Simulation summary

formula, symmetry, system, method, result
ordered YAl₀.₅Ga₀.₅N₂, C2/m, -, DFT (PBEsol), lowest optical phonon at the zone centre (negative if imaginary) 105.7 cm⁻¹; mean electronic relative permittivity 8.546; long-wavelength refractive index (mean over directions) 2.923
ordered Mg₀.₂₅Hg₀.₇₅S₀.₅Te₀.₅, Pm, (001) in-plane biaxial strain of +1.6%, SG4, lowest optical phonon at the zone centre (negative if imaginary) 16.10 cm⁻¹
Ca4S3Se, P4/mmm, at 0.5 GPa, DFT (PBEsol), lowest optical phonon at the zone centre (negative if imaginary) 73.32 cm⁻¹; mean electronic relative permittivity 5.395; long-wavelength refractive index (mean over directions) 2.323; birefringence (extraordinary less ordinary index) -0.004
Ag₃AuSe₂, R3̄m, -, DFT (PBEsol), lowest optical phonon at the zone centre (negative if imaginary) -31.77 cm⁻¹; mean electronic relative permittivity 6.496; long-wavelength refractive index (mean over directions) 2.549
Mg₃Hf₂, R3̄m, -, hybrid DFT (HSE06), lowest optical phonon at the zone centre (negative if imaginary) 61.61 cm⁻¹
Cr₂AlB, P6₃/mmc, [112̄0] axis strained uniaxially by -0.8%, hybrid DFT (HSE06), lowest optical phonon at the zone centre (negative if imaginary) 139.6 cm⁻¹
cubic Laves phase YbCo₂, -, -, SevenNet-0 (machine-learned potential), lowest optical phonon at the zone centre (negative if imaginary) -66.99 cm⁻¹
MgV₂S₄, C2/m, same cell size and shape as MgV₂Se₄, SevenNet-l3i5 (machine-learned potential), lowest optical phonon at the zone centre (negative if imaginary) 99.79 cm⁻¹